Computed values

* a 6-atom W cluster on Mo(110), lowest form found, unreacted with the surface: RPBE (remark: the same calculation in r2SCAN+rVV10 missed its lab check) −E$_{form}$ per atom of the adsorbed cluster, relative to isolated adatoms (positive = stable) 0.60 eV, energy required to detach a single atom from the cluster onto the bare surface as an isolated adatom 1.19 eV, energy per atom relative to the bulk metal 0.96 eV, E$_{b}$/n relative to isolated gas-phase atoms (positive = bound) 6.69 eV, energy to split into supported clusters of 4 and 2 atoms 1.18 eV, energy to split into supported clusters of 3 and 3 atoms 1.64 eV
* elementary step CH$_{3}$N* + * → CH$_{3}$* + N* on Ni(111): optB88-vdW//rev-vdW-DF2 (remark: the same calculation in rev-vdW-DF2 missed its lab check) forward activation barrier from the adsorbed reactant 1.65 eV
* aqueous species Zn(C$_{3}$H$_{4}$N$_{2}$)(H$_{2}$O)$_{5}$²⁺, octahedral, singlet, ligand bound by 1 ring N, protonated at ring N; ligand, in any protonation state: imidazole: B3LYP-D4/C-PCM with no outer waters Zn–N_ring bond distance 2.046 angstrom, shortest Zn–O(aqua) bond length 2.155 angstrom, longest Zn–OH2 bond length 2.168 angstrom
* Pt in place of one Al atom 4.7 Å below the Al(111) surface: RPBE on rescaled rev-vdW-DF2 geometries (remark: the same calculation in rev-vdW-DF2 missed its lab check on pure metals; run without spin, though it may be magnetic) Pt_Al defect formation energy with chemical potentials from solid Pt and solid Al -1.83 eV
* dissociative attachment process e + HfHCl → H⁻ + HfCl in the gas phase: CCSD(T)//ωB97X-D3(BJ) (remark: not checked against measurements) thermodynamic threshold energy at 0 K 2.09 eV
* reaction 4/3 RuOF4(g) + 4/3 SiH4(g) → Ru(s) + 1/3 RuO4(g) + 4/3 SiF4(g) + 8/3 H2(g): RPBE//rev-vdW-DF2 (remark: this method missed its lab check, putting depositions too far uphill) electronic reaction energy ΔE$_{r}$ -10.30 eV, Gibbs reaction energy at 200 °C, all gases at 1 bar each -11.06 eV, Gibbs reaction energy at 300 °C, all gases at 1 bar each -11.20 eV, Gibbs reaction energy at 400 °C, all gases at 1 bar each -11.35 eV
* Ir (iridium) (Fm-3m), randomly distributed substitutional Cu on Ir sites, mean over directions with stationary atoms, 2.9 defects for every 100 sites of the host lattice: LDA + Kubo-Greenwood on PBEsol geometries (remark: not checked against measurements) electrical resistivity in the T → 0 limit 10.1 micro-ohm cm, residual resistivity per unit defect concentration 3.5 μΩ cm per % of sites
* *SiClCH2CHCH2 → *SiCH2CHCH2 + *Cl on the Ni/Si-terminated NiSi(111) facet: optB88-vdW//rev-vdW-DF2 (remark: the same calculation in rev-vdW-DF2 missed its lab check; the surface itself rearranges) forward activation barrier from the adsorbed reactant 0.29 eV
* β-gallium oxide (C2/m), interstitial N atom (N$_{i}$), charge +2, spin 1/2, about C1 symmetry, nucleus: O with 1 N at 1.35 Å and 2 Ga at 2.00 to 2.21 Å, 1.35 Å from the atom with the most spin: PBEsol on HSE06 geometries ¹⁷O isotropic hyperfine coupling constant -11.0 MHz, ¹⁷O anisotropic HFCC A$_{aniso}$ (A∥ = A$_{iso}$ + 2A_aniso) -26.5 MHz, C$_{Q}$(¹⁷O) -11.1 MHz, ∫(ρ↑ − ρ↓) dV over the atom's Voronoi cell 0.153 electrons
* clean (100) facet of the cubic polymorph of TaN (distorted structure), F atom (in C4F2; bonded to C; one of 2 alike) of reacted hexafluorobutadiene (split into C4F2 (on N and Ta) and 4 × F (on Ta)), surface coverage 0.65 nm⁻²: RPBE ΔSCF on r2SCAN+rVV10 geometries (remark: its lab check passed, but had no case like this; the thin slab distorts; the surface is metastable, as it has a lower form; the slab is probably too thin, so it may be 0.4 eV off; other products may be lower) binding energy E$_{b}$ of the fluorine 1s level with respect to the Fermi energy after calibration to one experimental line 686.44 eV
* pristine Cu(111), ordered monolayer of the phosphonic acid C12H27O3P (R-PO(OH)2 → RPO3H* + ½ H2, R = dodecyl), 1-molecule cell, 3.64 molecules/nm²: rev-vdW-DF2 (remark: this kind of calculation missed its lab check; such tilts were far too large) polar angle of the tail axis measured from the substrate normal 53 °
* SiMe3Cl adsorbed on amorphous HfO2 with 6.7 F per nm², molecularly adsorbed at 0.84 per nm²: r2SCAN+rVV10 (remark: one small patch, and a learned potential made the glass; the surface is metastable, as it has a lower form) shortest bond length between an Cl atom of the adsorbate and an Hf atom of the surface 2.87 angstrom, largest change in Si–Cl bond distance upon adsorption 0.061 angstrom, largest change in Si–C bond distance upon adsorption -0.014 angstrom